Calculated properties

The (110) surface of RuRhPt2Al4 (P4mm) (8.7 Å film) was studied in HSE06 (remark: doubtful), where its work function Φ equals 4.81 eV.

SrMgAu2Ga2 (10-10) (P-3m1) (t_film = 15.4 Å) was studied in TM, where its work function Φ equals 4.28 eV.

Within mBEEF, the (10-10) surface of Sc2Au3In (P-3m1) (4.1 Å film) is found to have a work function Φ of 3.87 eV.

FePt4Pd (110) (P4/mmm) (t_film = 7.7 Å) was studied in r²SCAN, where its work function Φ equals 5.25 eV.

Within PBEsol, neutral interstitial Ir in Ti6Ir5 (Cmmm) (supercell size: 33 atoms, chemical potential limit: Ir-rich) is found to have a formation enthalpy of -1.64 eV.

TlAsTe2 (11-20) (R3m) (t_film = 10.4 Å) was studied in BEEF-vdW, where its ionization potential (IP) equals 4.84 eV.

Zr3O2 (10-11) (R-3c) (t_film = 11.5 Å) was studied in r²SCAN, where its computed Eg equals 0.00 eV.

Cu2HgBr3I (Cm) was studied in HSE06, where its computed largest eigenvalue gap in the neighborhood of the Fermi level equals 1.599 eV and its computed HOMO-LUMO gap equals 1.599 eV.

Within PBEsol, the (010) surface of MgCd2Hg2Te5 (Imm2) (6.9 Å film) is found to have an ionization potential (IP) of 5.09 eV.

Within PET-OMat-S (machine-learned potential), Sc2SnN (P63/mmc) is found to have a Hill-averaged shear modulus GH of 69.19 GPa, a Young's modulus (Voigt–Reuss–Hill average) of 169.8 GPa, an elastic modulus C11 of 205.7 GPa, an elastic modulus C12 of 60.52 GPa, an elastic modulus C13 of 51.25 GPa and an elastic modulus C33 of 197.9 GPa.

Within r²SCAN, Ti3MoNi2 (110) (P4/mmm) (t_film = 4.4 Å) is found to have a work function Φ of 4.22 eV.

A neutral Mn antisite on the Ti site in Ti2MnFeRh2Al2 (P-4m2) (supercell of 32 atoms) was studied in r²SCAN (remark: doubtful), where its DOS within ~0.4 eV of EF equals 0.400 states/eV per atom, its spin polarisation near the Fermi level equals -3.84 %, its total spin magnetic moment of the cell equals 8.714 μB and its highest spin magnetic moment among all atomic sites equals 3.581 μB.

Within r²SCAN, Ti2NbRu3 (P4/mmm) is found to have a DOS within ~0.4 eV of EF of 0.583 states/eV per atom.

Mg substituting for Zn (site 3 of 3) in Sc4AuZn3 (P4/mmm) (1 in 12) was studied in HSE06, where its energy of substitution equals 0.81 eV.

Within HSEsol, Cu4In3Sn3BiSb (Pm) is found to have a computed Eg of 0.00 eV.

Within HSEsol, Sr3Mg2Zn7 (100) (C2/m) (t_film = 14.0 Å) is found to have a DOS within ~0.2 eV of EF of 0.496 states/eV per atom.

WMo2Ga (P4_2/mmc) was studied in HSE06, where its computed Eg equals 0.00 eV.

Within HISS, V3Mo2 (11-20) (R-3m) (t_film = 8.5 Å) (remark: doubtful: it includes the strain energy of another functional's geometry) is found to have a specific surface energy of 3.08 J m-2.

A neutral Ga-on-Pt antisite (next to 3 Ca, 2 Ga and 4 Sn) in Ca2Pt2GaSn3 (Cm) (32-atom cell, from the pure elements) was studied in r2SCAN+SOC (remark: doubtful: it includes the strain energy of another functional's geometry), where its formation enthalpy equals 1.80 eV.

Within optPBE-vdW, a (110) film of HfAu2Zn (about 9 Å thick) is found to have a work function Φ of 4.78 eV.

The neutral Ag vacancy in Ag4BiSb (F-43m) (supercell of 24 atoms) was studied in r²SCAN, where its average outward relaxation of the first-neighbor shell around the defect equals -0.071 Å and its maximum host-atom displacement Δr_max equals 0.423 Å.

The (010) surface of AgCu5 (Cmmm) (10.9 Å film) was studied in BEEF-vdW, where its DOS within ~0.2 eV of EF equals 0.264 states/eV per atom.

Within r²SCAN, a neutral Zn vacancy (site 2 of 4) in ScHf3Zn8 (P3m1) (36-atom cell) is found to have a DOS within ~0.4 eV of EF of 0.817 states/eV per atom.

LuZnSn2 (100) (P4/nmm) (t_film = 8.5 Å) was studied in PBEsol, where its specific surface energy equals 1.02 J m-2.